1. Ba9Zn8C48 in P-6m2: r²SCAN+rVV10 volume 15.1 A^3/atom
2. BaRh2Zn2 in I4/mmm: r²SCAN total magnetic moment per atom 0.00 μ_B/atom
3. YRuSi2 in Cmcm, (010) surface: r²SCAN E_surf 1.38 J/m^2
4. V2GeAs in P2_1/m: r²SCAN shear modulus 74 GPa, E 174 GPa
5. TbIr3B2 in P6/mmm, (11-22) surface: r²SCAN E_surf 2.09 J/m^2
6. Ti20S21 in Pmm2: r²SCAN+rVV10 exfoliation energy normalised by in-plane area 35.1 meV/Å², exfoliation energy excluding the vdW contribution 10.7 meV/Å²
7. VO2(IO3) in Cc: HSE06 computed minimum direct energy gap 3.40 eV
8. Fe2Cr3O12 in R-3, (01-12) surface, slab: large: the study of adsorption in HSE06+D4 (starting from r²SCAN's structures) HSE06-D4 adsorption energy of OH 2.11 eV
9. Sr13Nb4O23 in C2: r²SCAN bulk modulus 93 GPa
10. BaNd2Sc2O7 in P42/mnm: r²SCAN volume 14.3 A^3/atom
11. (010)-oriented digallium tritelluride surface in Cc: r²SCAN+rVV10 E_surf 0.43 J/m^2
12. germanium(IV) nitride in I-43d: r²SCAN formation energy -0.08 eV atom⁻¹ [observed: Ge3N4 (phase not stated): formation enthalpy = -65.27 kJ/mol (298 K)]
13. CsZr6Te2 in I4/mmm: PBEsol shear modulus 32 GPa, E 82 GPa
14. La7Mn7TaO24 in R3: HSE06 volumetric mass density 6.70 g/cm³, decomposition energy ΔEd (compound minus competing phases) 48 meV per atom
15. LiCd2AlTe4 in I-4: r²SCAN total magnetic moment per atom 0.00 μ_B/atom
16. PrNbRu2 in P4/mmm: r²SCAN (remark: 4f moments left out; the magnetic order is undecided) maximum local magnetic moment 0.12 μ_B, magnetisation μ0M 0.04 T, abs((N_↑ − N_↓)/(N_↑ + N_↓)) at EF 22 %, FM stabilisation energy against the most favourable competing order 2 meV per magnetic atom
17. MgInAsTe in Pmn2_1: r²SCANh computed E_gap 1.65 eV
18. TaW5Si2 in Pmma: r²SCAN total magnetic moment per atom 0.00 μ_B/atom
19. Ba2Hf3O8 in C2/m: r²SCAN volume 16.4 A^3/atom
20. VAl in P4/mmm, no spin: r²SCAN volumetric mass density 4.60 g/cm³, cohesive energy per atom 4.40 eV atom⁻¹, D(EF) 0.618 per eV per atom
21. Cd3(SH)S2Cl in C2/c: r²SCAN+rVV10 volume 23.5 A^3/atom
22. TlSbO3 in R3m: r²SCAN+rVV10 bulk modulus 140 GPa
23. Ta4Ni2Rh3Ir7 in P-4m2, (113) surface, no spin: r²SCAN E_surf 2.88 J/m^2
24. ZnBeTe2 in P-4m2: r²SCAN+rVV10 formation energy -0.48 eV atom⁻¹
25. LaV3O9 in P21/m: HSE06 computed E_gap 4.20 eV
26. irarsite (IrAsS) in P2_13: G0W0 from r²SCAN (with r²SCAN's spin-orbit coupling added) computed spin-orbit-corrected G0W0 minimum direct gap 2.67 eV, computed offset of the smallest direct gap above the band gap in G0W0 with SOC 0.51 eV
27. TlZnOF3 in Pmn21: r²SCAN+rVV10 shear modulus 28 GPa, E 76 GPa
28. RbLi11TaSb3S16 in P21: r²SCAN+rVV10 volumetric mass density 2.76 g/cm³, decomposition energy ΔEd (compound minus competing phases) 26 meV per atom, cohesive energy per atom 3.72 eV atom⁻¹
29. YBiAl2O6 in P2_1/m, interstitial Na (Na_i): the study of a defect (r²SCAN, against HSE06's band edges) formation energy of the defect with the Fermi level at mid-gap, under growth conditions that favour it 5.46 eV, formation energy of interstitial Na at mid-gap, referenced to elemental Na 3.64 eV
30. Cs2KLaH6 in Fm-3m: HSE06 total magnetic moment per atom 0.00 μ_B/atom
31. Pb2Hf2Ge11O30 in C2/m: r²SCAN+rVV10 volumetric mass density 7.44 g/cm³, decomposition energy ΔEd (compound minus competing phases) 37 meV per atom, cohesive energy per atom 5.35 eV atom⁻¹
32. NaCu3Ti4O12 in P-1: r²SCAN shear modulus 54 GPa, E 139 GPa